- rhombohedral LaFeO₃: r²SCAN+rVV10 (remark: doubtful: the average over energy may be far from the value at the Fermi level itself, and can even change the other way) density of states within about 0.2 eV of the Fermi level 0.220 states/eV per atom
- WPtRu in P4/nmm, on the lattice of WPtCu: DFT (LDA) density of states within about 0.2 eV of the Fermi level 0.806 states/eV per atom
- WTi₂MoC₄ in R3m: hybrid DFT (HSE06) density of states within about 0.2 eV of the Fermi level 0.291 states/eV per atom
- Ti₂Se in P4/nmm, with the lattice vectors of Zr₂Se: hybrid DFT (HSE06) density of states within about 0.2 eV of the Fermi level 0.253 states/eV per atom